{"formula": "BaAlGe", "sg": "P-6m2", "case": "r2SCAN structure", "xc": "HSE06", "remark": "the lattice has imaginary phonons at 295 K in one or more functionals", "vF (Fermi-surface average) [×10⁵ m/s]": 5.93}
{"formula": "Ba₅Al₅Sn", "sg": "P-6m2", "case": "r2SCAN structure", "xc": "r2SCAN + spin-orbit coupling", "product of bulk resistivity and electron mean free path for current along a, with constant mean free path [×10⁻¹⁶ Ω m²]": 45.1, "ρλ along the c axis at constant λ [×10⁻¹⁶ Ω m²]": 52.9, "ρ×λ figure of merit (constant mean free path, from the isotropic average of the conductivity tensor) [×10⁻¹⁶ Ω m²]": 47.4}
{"formula": "gaseous ZrCl(OMe)", "case": "name: chloro(methoxo)zirconium", "xc": "ωB97M-V//ωB97X-D3(BJ)", "remark": "a ground state's spin is unsure; not a one-electron transition, so may not be a spectrum's first strong band", "Zr 4d character of the orbital vacated on vertical ionization [%]": 88, "proportion of the orbital vacated on vertical ionisation lying outside the occupied shells of the free atoms [%]": 6, "root-mean-square orbital radius r_rms of the electron removed by vertical ionization [Å]": 1.4}
{"formula": "gaseous W(C2Me2)(CO)5", "case": "C2Me2: 2-butyne", "xc": "PBE0-D3(BJ)", "electric dipole moment [D]": 4.57, "energy of the highest occupied molecular orbital [eV]": -6.07, "calculated HOMO–LUMO gap [eV]": 4.40, "E_ZPE [kJ/mol]": 335.7, "standard molar entropy at 298 K [J/(mol K)]": 572, "harmonic frequency of the mode with the highest IR intensity [cm^-1]": 2056}
{"formula": "reduced-density amorphous InGaZnO₄ (ρ = 5.53 g cm⁻³)", "case": "metal with a share of the trapped electrons at interstitial H (charge -1; with two electrons trapped on metals)", "xc": "HSE06 on r2SCAN geometries", "remark": "such values missed their lab check; a learned potential made the glass; some sites may ionize in a larger cell; most sites include a lasting rearrangement of the glass; most sites are probably less stable than at charge +1", "mean absolute ⁷¹Ga NQCC (C_Q) across 7 sites where that atom is Ga [MHz]": 31.0, "magnitude of the weakest ⁷¹Ga NMR quadrupolar coupling C_Q among 7 such Ga sites [MHz]": 15.5, "largest magnitude of the ⁷¹Ga quadrupole coupling constant C_Q over 7 sites where the metal is Ga [MHz]": 60.4, "1σ scatter in the magnitude of C_Q(⁷¹Ga) over 7 sites occupied by Ga [MHz]": 16.1}
{"formula": "a-InZnO (In:Zn = 1:5)", "case": "Zn atom (bonded to 4 O; 3.92 Å from the defect) at an O vacancy holding one H (charge +1; as H on metal; the missing O was bonded to 4 Zn; nearest metals Zn at 2.0 Å, Zn at 2.1 Å, Zn at 2.2 Å, Zn at 2.6 Å and Zn at 3.6 Å)", "xc": "r2SCAN", "remark": "not checked against measurements; a learned potential made the glass; includes a lasting rearrangement of the glass; without the cell's charged background, about 0.2 eV higher per unit of positive charge; with the core hole its sign may differ", "initial-state Zn 1s core-level shift (CLS) from the mean Zn binding energy in the defect-free film [eV]": 0.05, "initial-state contribution to the Zn 1s binding energy shift, referenced to the same atom with no defect present [eV]": -0.16}
{"formula": "CH₃* on Hf/N-terminated HfN(100)", "xc": "rev-vdW-DF2", "remark": "the program warned about an electronic state", "change in zero-point energy upon adsorption [eV]": 0.1, "net adsorbate charge (Bader partitioning of the electron density) [e]": -0.63, "work function shift on adsorption at 1 adsorbate per 1.03 nm² [eV]": 0.40, "highest unscaled harmonic adsorbate frequency ω_max [cm^-1]": 2943}
{"formula": "(001) surface of CuCl₂", "case": "reaction Cu(N2H4)* + N2H4(g) → Cu(N2H4)2* at a top Cu atom (originally bonded to 4 Cl), 1.67 nm² cell", "xc": "RPBE//r2SCAN+rVV10", "remark": "not checked against measurements; a lower magnetic state may exist; a state may be metastable; its electronic state is in doubt", "reaction energy of ligand uptake [eV]": -0.84}
{"formula": "OH-terminated amorphous Ta₂O₅ (4.7 OH nm⁻²)", "case": "reaction O-H* + HfCl4 → O-HfCl3* + HCl, 1.27 nm² cell", "xc": "ωB97M-V//r2SCAN+rVV10", "remark": "not checked against measurements; one patch of a glass that a learned potential made; the slab has a lower form", "final-state energy with products adsorbed, relative to reactants at infinite separation [eV]": -1.86}
{"formula": "gas-phase dissociative electron attachment e⁻ + TeCl(OEt) → TeCl + OEt⁻", "xc": "r2SCAN-D4//ωB97X-D3(BJ)", "remark": "not checked against measurements", "reaction threshold energy from thermochemistry at 0 K [eV]": 0.56}
{"formula": "baddeleyite-type (P21/c) HfO₂ with Sn substituting 3.12% of the cations and uncompensated vacancies on 1.56% of the O sites", "case": "stress-free, one quasi-random Hf31SnO63 cell", "xc": "PBEsol", "remark": "not checked against measurements", "one third of the trace of the static dielectric tensor at fixed strain": 19.0, "average ion-clamped dielectric constant ε∞": 5.09, "smallest eigenvalue of the static εr tensor at zero strain change": 15.7, "intermediate principal value of the clamped static dielectric tensor": 19.8, "highest principal static k value at fixed strain": 21.5}
{"formula": "zinc-blende GaP", "sg": "F-43m", "case": "V_Ga center, charge -2, spin 1/2, about C3v symmetry, nucleus: Ga with 4 P at 2.36 to 2.37 Å, 4.5 Å from the atom with the most spin, mean of 3 alike", "xc": "HSE06", "remark": "the isotropic part lacks core polarization", "isotropic hf interaction constant a of ⁶⁹Ga [MHz]": -9.54, "anisotropic part (A∥ − a_iso)/2 of the ⁶⁹Ga hyperfine interaction [MHz]": -0.28}
{"formula": "Si₀.₅Ge₀.₅(100)(2×1) with one H per dimer atom, after H-to-I exchange of 3.3 H/nm²", "case": "removal of one surface atom as GeI(g), 1.23 nm² cell", "xc": "HSE06//r2SCAN+rVV10", "remark": "not checked against measurements; an upper bound; one random arrangement of the alloy", "E_rem, lowest value among the sites found, any ligands sourced from the surface [eV]": 5.05}
{"formula": "the aqueous cleavage of the Si-N bond of Si(OH)3-NH2 (a cluster model of silicon nitride) by H2SO4", "case": "3 further explicit waters, etchant at 1 mol/L, its parts already together, associative path", "xc": "LC-ωPBE-D3(BJ)/SMD//B3LYP-D4", "remark": "this method missed its lab check; ωB97M-V's Si-N barriers are far below those from measured etch rates", "effective activation Gibbs energy at 25 °C (maximum rise above the lowest preceding minimum, reactants included) [kJ/mol]": 33.3, "lg(k/s⁻¹) per bond from Eyring theory at 25 °C and c(preassociated etchant) = 1 mol/L": 7.0}
{"formula": "a-GaZnO (Ga:Zn = 1:5)", "case": "O atom (bonded to 4 Zn; 2.76 Å from the defect) at interstitial H (charge -1; as a hydroxyl; nearest metals Zn at 2.5 Å, Zn at 2.5 Å, Zn at 2.6 Å, Zn at 2.6 Å and Zn at 3.1 Å)", "xc": "LAK on r2SCAN geometries", "remark": "such values missed their lab check; a learned potential made the glass; metals trap two of the electrons, and in HSE06 such forms are almost never as stable as charge +1; includes a lasting rearrangement of the glass", "¹⁷O quadrupolar coupling constant C_Q [MHz]": 3.28}
{"formula": "amorphous SiO2 with 4.1 OH per nm²", "case": "acetone adsorbed, 1.45 nm² cell", "xc": "r2SCAN+rVV10", "remark": "not checked against measurements; one patch of a glass that a learned potential made; the slab has a lower form", "energy of molecular adsorption, with negative values meaning bound [eV]": -1.16}
{"formula": "c-Si", "case": "As_Si–Zn_Si center, charge 0, spin 1/2, about Cs symmetry, nucleus: Si with 1 Zn at 2.34 Å and 3 Si at 2.34 Å, 3.96 Å from the atom with the most spin", "xc": "r2SCAN on HSE06 geometries", "remark": "rough, as it's sensitive to the k-mesh; the isotropic part lacks core polarization", "isotropic part of the ²⁹Si hyperfine tensor [MHz]": 6.72, "anisotropic ²⁹Si hyperfine constant b (A∥ = a + 2b) [MHz]": -1.22}
{"formula": "NH₂ adsorbed on the hydroxylated α-Al₂O₃ (0001) surface (15.3 bridging OH nm⁻²)", "case": "coverage 0.73 per nm², intact", "xc": "r2SCAN+rVV10", "Bader net charge on the adsorbed molecule or its fragments [e]": -0.01, "vacuum level shift upon adsorption [eV]": -0.08, "absolute value of the Hirshfeld magnetic moment on the adsorbate [Bohr magnetons]": 0.96}
{"formula": "amorphous In-Zn oxide (In:Zn = 1:1)", "case": "O atom (bonded to 2 In and 2 Zn; 3.82 Å from the defect) at interstitial H (charge -1; as H on metal; nearest metals Zn at 1.7 Å, Zn at 1.8 Å, In at 2.8 Å, Zn at 2.9 Å and Zn at 3.1 Å)", "xc": "HSE06 on r2SCAN geometries", "remark": "such values missed their lab check; a learned potential made the glass; usually not the lowest form at this charge", "¹⁷O quadrupolar coupling constant C_Q [MHz]": 2.34}
{"formula": "wurtzite GaN containing 41.7 at.% indium relative to total cations", "case": "stress-free, one quasi-random Ga28In20N48 cell, lowest unconstrained path found for polarization reversal in 48 formula units", "xc": "r2SCAN", "remark": "not checked against measurements", "barrier height for polarization switching [meV per formula unit]": 102.4}
{"formula": "clean RuAl(110) surface", "case": "Ti atom (bonded to 4 I, and to 2 Ru and 2 Al of the surface) of intact adsorbed TiI4, coverage 1.00 per nm²", "xc": "PBEsol ΔSCF on r2SCAN+rVV10 geometries", "remark": "not checked against measurements; partly dissociated, with a bond stretched by over 18%; at best metastable, as a reacted form is lower; less sure for a transition metal in a compound", "core-level Ti 2p3/2 binding-energy shift (relative to Ti bonded to 4 I in gaseous titanium tetraiodide, after adding the adsorbate-free surface's work function) [eV]": -3.68}
{"formula": "polar o-phase (Pca21) Hf₀.₅Zr₀.₅O₂ (001) film with 6 layers of metal ions and vacuum on both sides", "case": "polar axis c, Hf and Zr in alternate planes, with 2 HF taken up on each face per 26 Å² cell, faces named by its polarization as cut", "xc": "r2SCAN+rVV10", "remark": "not checked against measurements; the film left that phase as it relaxed, and what it became depends on the search", "average bond distance in metal layer 1 counting from the positively polarised surface [Å]": 2.106, "average bond distance in metal layer 2 counting from the positively polarised surface [Å]": 2.119, "average bond distance in metal layer 3 counting from the positively polarised surface [Å]": 2.117, "average bond distance in metal layer 4 counting from the positively polarised surface [Å]": 2.117, "average bond distance in metal layer 5 counting from the positively polarised surface [Å]": 2.119, "average bond distance in metal layer 6 counting from the positively polarised surface [Å]": 2.106}
{"formula": "aqueous conversion of [Ba(C4H4O6)(H2O)7] (distorted bicapped square antiprismatic, singlet, ligand bound by 2 alcohol OH and 1 carboxyl O, protonated at coordinated alcohol O ×2) to [Ba(C4H4O6)(H2O)6] (capped square antiprismatic, singlet, ligand bound by 2 alcohol OH and 1 carboxyl O, protonated at coordinated alcohol O ×2)", "case": "balanced by liquid water; ligand, in any protonation state: L-tartrate", "xc": "ωB97M-V/SMD//B3LYP-D4 with no outer waters", "remark": "not checked against measurements", "standard Gibbs free energy change at 25 °C [kJ/mol]": -10.3}
{"formula": "gaseous GaMe2(O2CH)", "case": "name: (formato)dimethylgallium", "xc": "ωB97M-V//ωB97X-D3(BJ)", "E(cation//cation) − E(cation//neutral) [eV]": -0.88}
{"formula": "isolated Co atom on defective free-standing ML InSe (one V_Se, upper face)", "xc": "HSE06+rVV10 on r2SCAN+rVV10 geometries", "remark": "the same calculation in r2SCAN+rVV10 missed its lab check", "E_ads at the most favorable site, referenced to the isolated atom, positive for binding [eV]": 3.25, "saddle-point energy for permeation relative to the free atom [eV]": -1.58}
{"formula": "(001) face of bare monoclinic HfO₂", "case": "ordered monolayer of the carboxylic acid C11H5F17O2 (R-COOH → RCOO* + H*, R = 1H,1H,2H,2H-perfluorodecyl, H* on a surface anion), 3.79 molecules per nm², 1 per cell", "xc": "rev-vdW-DF2", "remark": "not checked against measurements; includes a rearrangement of the surface", "grafting energy per molecule from the vapour onto the ungrafted surface (favourable when negative) [eV]": -3.04, "reaction energy per unit area relative to the uncoated surface and gas-phase molecules (negative = favorable) [eV/nm²]": -11.5}
{"formula": "Ge in place of one Si atom in the top plane of the Si-terminated C54-TiSi2(111) surface", "case": "axes a < b < c", "xc": "BEEF-vdW on rescaled rev-vdW-DF2 geometries", "remark": "the same calculation in rev-vdW-DF2 missed its lab check on pure metals; the clean surface is partly reconstructed", "ΔE_sub (Ge from Ge(s), Si to Si(s)) [eV]": -0.28, "impurity segregation energy, E(this site) − E(same site type 4.4 Å deep) [eV]": -0.68}
{"formula": "pristine TiN(100)", "case": "ordered monolayer of the sulfonic acid C12H26O3S (R-SO3H → RSO3* + ½ H2, R = dodecyl), 4.48 molecules per nm², 2 per cell", "xc": "optB88-vdW on rev-vdW-DF2 geometries", "remark": "not checked against measurements; noisy by about 0.05 eV", "work function Φ of the uncoated substrate [eV]": 3.18}
{"formula": "additional ruthenium atom in the amorphous Ga₂O₃ matrix", "case": "charge -1, Fermi level at mid-gap, mean over cells' lowest sites", "xc": "HSE06 on r2SCAN geometries", "remark": "not checked against measurements; a learned potential made the glass; charge or spin leaves the guest in some cells; an electronic state is unsure", "insertion energy relative to an isolated Ru atom [eV]": -0.81}
{"formula": "elementary step CH₃N(C)CH₂CCH* + * → CH₃N(C)CH₂C* + CH* on Ni(111)", "xc": "harmonic transition-state theory on optB88-vdW//rev-vdW-DF2", "remark": "the same calculation in rev-vdW-DF2 missed its lab check on barriers", "log10 of the forward rate coefficient in s⁻¹ at 200 °C": 0.9, "log10 of the forward rate coefficient in s⁻¹ at 300 °C": 3.0, "log10 of the forward rate coefficient in s⁻¹ at 400 °C": 4.5, "base-10 logarithm of the per-site reverse rate constant in s⁻¹ at 300 °C and unit coverages": 6.2}
{"formula": "Cu native-oxide surrogate, Cu₂O(100) with 5.6 bridging OH per square nanometer", "case": "reaction O-H* + RuCpEt(CO)2 → O-RuEt(CO)2* + CpH (RuCpEt(CO)2 = dicarbonyl(cyclopentadienyl)(ethyl)ruthenium), 1.43 nm² cell, gas at 10 Pa", "xc": "transition-state theory on HSE06-D3(BJ)//r2SCAN+rVV10", "remark": "r2SCAN+rVV10 missed its lab check on sticking probabilities; a higher saddle may lie on the way", "Arrhenius activation energy for reaction from the adsorbed state (250 °C) [eV]": 1.57, "decadic logarithm of the rate coefficient in s⁻¹ for reaction out of the adsorbed state at 250 °C": -3.2, "log10 of the rate constant of the reverse reaction in s⁻¹ at 250 °C": 11.5, "log10 of the reaction probability at 250 °C": -13.1}
{"formula": "MoPt2-type VNi₂", "case": "(010) top surface, current in that plane and perpendicular to [100], single crystal with fully diffuse surfaces", "xc": "r2SCAN + a Boltzmann size-effect model", "remark": "not checked against measurements; its bulk resistivity comes from a calculation that missed its lab check", "295 K resistivity of a 5 nm-thick film [uOhm cm]": 76.3, "295 K resistivity of a 10 nm-thick film [uOhm cm]": 59.7, "295 K resistivity of a 20 nm-thick film [uOhm cm]": 50.9}